Calculated properties

compound; symmetry; case; theory; remark; result
GeSb₂Se₄; R3m; 2D sheet, 1 layer; DFT (LDA); doubtful; ionization potential 5.69 eV
Cd₂OS; Cmc2₁; -; DFT-HSE06; -; "lattice constant a 3.654 Å; lattice constant b 13.61 Å; lattice constant c 6.139 Å; density 5.938 g/cm³; mean distance to the nearest neighbour 2.280 Å; shortest distance between two atoms 2.149 Å"
AlCV₂; R3m; -; DFT-PBEsol; without LO-TO splitting; highest zone-center phonon frequency 726 cm⁻¹
ClF₃PdRb₂; Amm2; neutral point defect V_Cl, 28-atom cell, from the pure elements; OFR2; doubtful: it includes the strain energy of another functional's geometry; formation energy 2.70 eV